First-principles data

* H at the Σ3 (112)[1-10] symmetric tilt grain boundary in fcc Cu, one solute atom per 0.63 nm²: RPBE (remark: the same calculation in r2SCAN missed its lab check) E_seg at the most stable segregation site, relative to an interstitial site in bulk Cu (negative if bound) -0.05 eV